Calculated properties

formula  system  method  remark  ΔG‡(25 °C, largest rise from reactants or any earlier minimum) [kJ/mol]
aqueous reaction between HF and Si(OH)3-H that breaks the Si–H bond  3 further explicit waters, etchant at 1 mol/L, an alternative to the lowest path found, associative path  ωB97M-V/SMD//B3LYP-D4  this method missed its lab check  76.5